With r²SCAN, we obtain for PtTlLiF6 in P-31c a d_NN(Pt–F) of 1.95 angstrom, a d_NN(Li–F) of 2.05 angstrom and a d_NN(Tl–F) of 2.75 angstrom.
Calculations on C16H10F2N2 in P2_1/c with r²SCAN+rVV10 yield an energy above the convex hull of 303 meV atom⁻¹, a cohesive energy of 5.37 eV per atom and a density ρ of 1.59 g/cm3.